First-principles data

| Formula | Space group | Case | Functional | Remark | Result |
|---|---|---|---|---|---|
| lanthanum copper germanide La2CuGe6 | Amm2 | r2SCAN structure, axes b < a < c | DFT-r2SCAN | - | Fermi velocity averaged over the Fermi surface 6.97 ×10⁵ m/s |
| amorphous SiO2 structure of typical density obtained via bond-switching moves | - | one Ar atom, at one cell's bottleneck, in a ring of 7 Si and 7 O atoms, centred 2.22 Å from the nearest atom of the undisturbed glass, closest contact Ar to O 2.62 Å | PBE0-D3(BJ) on r²SCAN+rVV10 geometries | the same calculation in r2SCAN+rVV10 missed its lab check on average over such films; the glass is a bond-switching model | permeation activation energy E_P (maximum along the most favorable pathway through the glass, measured from the free gas) 1.40 eV; activation energy for diffusion, from the most stable site to the top of the easiest path through the glass 1.65 eV |
| Σ21 (4-21)[11-2] symmetric tilt grain boundary in fluorite CoSi2 | - | - | LAK + Landauer transport | the same calculation in r2SCAN missed its lab check on pure metals' clean boundaries; may depend on the cell's size | areal resistance 1.80 fΩ m²; electron reflection coefficient R (mean) 58.9 %; Landauer G/A 0.3274 ×10¹⁵ S/m² |
| Ru(0001) whose terrace holds 1.0 Br atoms per nm² | - | etch step *Ru + *Br → RuBr(g) (the Ru is an adatom, and takes Br from the terrace), 1.01 nm² cell | RPBE//r²SCAN+rVV10 | not checked against measurements; a structure isn't fully relaxed; its electronic state is in doubt; the open-shell product is less sure | desorption energy of the volatile product 4.26 eV |
| a-InGaZnO4 (6.9 OH/nm²) | - | Si atom (in C3H9Si; bonded to 3 C, and to O of the surface) of reacted SiMe3Cl (split into C3H9Si (on O) and Cl (on In)), coverage 0.86 per nm² | PBEsol ΔSCF on r²SCAN+rVV10 geometries | not checked against measurements; one small patch, and a learned potential made the glass; the surface is metastable, as it has a lower form; other products may be lower | Si 2p3/2 binding energy shift relative to Si bonded to 3 C and one Cl in gas-phase SiMe3Cl -0.84 eV |
| gas-phase protolysis MoH2Cp2 + HI → MoH2CpI + CpH | - | - | ωB97X-D3(BJ) | - | activation entropy at 298 K and 1 bar relative to the separated reactants on the singlet surface -140.7 J/(mol K); zero-point energy correction to the activation enthalpy from separated reactants (singlet pathway) 15.0 kJ mol⁻¹ |
| an isolated pair of neutral C and Kr atoms | - | lowest electronic state found, relative to the separate atoms | scalar-relativistic PBE0 | not checked against measurements | interaction energy ΔE_int at 0.125 Å 10185.6 eV; interaction energy ΔE_int at 0.15 Å 7340.4 eV; interaction energy ΔE_int at 0.2 Å 4223.7 eV; interaction energy ΔE_int at 0.25 Å 2711.0 eV; interaction energy ΔE_int at 0.3 Å 1859.1 eV; interaction energy ΔE_int at 0.35 Å 1288.1 eV |
| wurtzite AlN with 16.7% Gd on the cation sublattice | - | (0001) film at -1% biaxial strain, one quasi-random Al40Gd8N48 cell, lowest unconstrained path found for polarization reversal in 48 formula units | r²SCAN+rVV10 | not checked against measurements | ferroelectric switching barrier 65.3 meV per formula unit |